At the PBEsol level, a V_{O}× center in cubic ceria (simulation box of 48 atoms) shows a net spin magnetic moment per cell of 2 μB and a largest on-site spin moment of 0.123 μB.

At the rev-vdW-DF2 level, a V_{Si}× center (next to 2 Hf, 9 Si and 3 Ti) in NbTiHf2Si8 (C222, orthorhombic) (36-atom simulation cell, with respect to the elemental phases) (remark: doubtful: it includes the strain energy of another functional's geometry) shows a defect formation enthalpy ΔHf of 2.12 eV.

According to HISS, a (110) slab of Ga5PtRh4 (P4/mmm, tetragonal) (8.3 Å thick) has a DOS within ~0.2 eV of EF of 0.298 states/eV per atom.

At the r2SCAN level, BaRh2In (R-3m) shows an atomic volume of 25.9 Å^3/atom.

According to PBEsol, a V_{Rh}× center (site 3 of 5) in AlCuRh14 (P4/mmm, tetragonal) (32-atom simulation cell, with respect to the elemental phases) has a defect formation enthalpy ΔHf of 1.89 eV.

At the HSE06 level, Cl substituting for Br in KHBr2 (I4/mcm) (1 in 16) shows a theoretical largest energy gap near the Fermi level of 5.481 eV and a theoretical E_gap (HOMO-LUMO) of 5.481 eV.

At the MACE-MPA-0 (machine-learned potential) level, a neutral Sb vacancy (next to 8 Cs and 3 Rb) in Cs4RbKSb2 (P-6m2) (32-atom cell, from the pure elements) shows a defect formation enthalpy ΔHf of 2.03 eV.

At the r2SCAN level, Zn2CuAl2Te6 (P1) shows a theoretical band gap of 0.00 eV.

At the r2SCAN level, an Ag_{Pd} center in InPd2La2 (P4/mbm, tetragonal) (1 of 12 replaced) shows an energy of substitution of 1.12 eV.

At the HSE06@PBE level, a sheet of W2SnS4Se2 (Cm) (2 layers) shows a theoretical minimum direct energy gap of 0.946 eV.

According to r2SCAN, the (10-10) surface of Mg3Y3AuCu2 (P-62m) (19.2 Å film) has a work function φ of 3.10 eV.

At the GFN1-xTB (tight binding) level, a Te_{S} center in titanium monosulfide (TiS) (P-6m2, hexagonal) (1 of 27 replaced) shows a DOS within ~0.4 eV of EF of 2.929 states/eV per atom.

According to PBEsol, PdGeS (Pca21, orthorhombic) has an atomic volume of 16.8 Å^3/atom.

At the r2SCAN level, a Li_{Ir} center in SnIr (P-3m1, trigonal) (1 of 18 replaced) shows an a-axis length of 3.999 Å, a lattice constant c of 5.628 Å, a doped-site bond distance d_avg, averaged over the 8 nearest neighbours of 2.795 Å and a ΔV/V (per-atom volumes) of 0.371 %.

According to HSE06, a Ru_{Ag} center in β-silver aluminate (1 of 8 replaced) has a theoretical E_gap (HOMO-LUMO) of 0.164 eV and a largest on-site spin moment of 2.554 μB.

At the r2SCAN+SOC level, a K_{Ba} center in Zn4Mg4Ba3 (I-42m, tetragonal) (1 of 9 replaced) shows a DOS within ~0.4 eV of EF of 0.756 states/eV per atom.

At the AM05 level, a (100) slab of GaAuMg6 (I4/mmm, tetragonal) (12.3 Å thick) (remark: doubtful: it includes the strain energy of another functional's geometry) shows a γ_surf of 0.79 J/m^2.

At the PBEsol level, Al7P4SbAs2 (P1) shows an empirically predicted hardness HV of 6.166 GPa, a longitudinal sound velocity vl (polycrystalline) of 6.483 km/s, a transverse sound velocity vt of the polycrystalline aggregate of 3.618 km/s and a ΘD (elastic) of 426.6 K.

According to r2SCAN+D3(BJ), an Al_{Si} center in PdTiSi (Pnma, orthorhombic) (1 of 8 replaced) has an energy of substitution of 1.01 eV.

At the HSEsol level, the (11-20) surface of CdHgSeTe (R3m) (8.9 Å film) shows a theoretical band gap of 1.52 eV.

According to TPSS, a 2D sheet of TeSe2 (R-3m, rhombohedral) (1 monolayer) has an IP of 5.56 eV.

According to PBEsol, an Al_{Ga} center (next to 8 Ga and 4 Hf) in ordered Hf0.5Zr0.5Ga3 (P4/mmm, tetragonal) (1 of 24 replaced) has a DOS within ~0.4 eV of EF of 0.393 states/eV per atom.

At the r2SCAN+SOC level, a V_{Ca}× center in Ga4Ru4Ca3 (I-43m, cubic) (simulation box of 33 atoms) shows a DOS within ~0.4 eV of EF of 0.681 states/eV per atom.

According to r2SCAN, a Hf_{V}× center (site 1 of 4) in W3V8Hf (P3m1, trigonal) (36-atom simulation cell, with respect to the elemental phases) has a defect formation enthalpy ΔHf of 1.41 eV.

According to HSEsol, a (010) slab of ZrHf2Sc3N6 (C2/m, monoclinic) (9.5 Å thick) has a DOS within ~0.2 eV of EF of 0.369 states/eV per atom.

At the PBEsol level, ZnMg2Ba3 (P4/mmm, tetragonal) (remark: without LO-TO splitting) shows a highest Γ-point phonon frequency of 157 cm-1.

At the PBEsol level, a Zn_{Ag} center (5-fold site) in SnAg3Ba (I4mm, tetragonal) (1 of 15 replaced) shows an energy of substitution of -0.28 eV.

According to PBEsol, CrW3Ta2N6 (C2/m, monoclinic) has a formation energy from the elements of -0.70 eV/atom.

According to PBEsol, a (100) slab of SnIn2Ag2 (P4/mbm, tetragonal) (12.3 Å thick) (remark: doubtful) has a DOS within ~0.2 eV of EF of 0.413 states/eV per atom.

According to optB86b-vdW, a sheet of Hf2TiSe6 has an IP of 5.57 eV.

At the SOGGA level, a neutral Ge vacancy in TiRuFeGe (F-43m) (32-atom cell) (remark: doubtful: the moment doesn't fit the electron count, so bands are partly filled on this k-mesh) shows a net spin magnetic moment per cell of 2.743 μB and a largest on-site spin moment of 0.543 μB.

According to r2SCAN+D3(BJ), P substituting for S (next to 1 Pt and 2 Sn) in Sn2PtS6 (C2/m) (1 in 18) has an energy of substitution of 2.05 eV.